cluster of 4 Re atoms on α-cristobalite SiO<sub>2</sub>(101) terminated by 2.4 OSi(CH3)3 and 2.4 OH groups per square nanometer, lowest form found, unreacted with the surface by rev-vdW-DF2 (remark: the same calculation in r2SCAN+rVV10 missed its lab check; may include a change of the surface itself; an atom lies within the surface; rests on an intact structure that is metastable against reacting with the surface) -> E<sub>form</sub> per atom (vs. bulk metal) 4.22 eV, cohesive energy per atom of the adsorbed cluster, including its bonding to the surface, vs. free atoms (positive = bound) 3.86 eV, binding energy relative to separate adsorbed clusters of 2 and 2 atoms (positive if bound) 4.97 eV
Pt_3 supported on β-Si<sub>3</sub>N<sub>4</sub> (10-10) with 4.5 NH<sub>2</sub> per nm² and 4.5 NH per nm², lowest form found, unreacted with the surface by PBEsol (remark: the same calculation in r2SCAN+rVV10 missed its lab check; may include a change of the surface itself) -> E<sub>form</sub> per atom (vs. bulk metal) 2.07 eV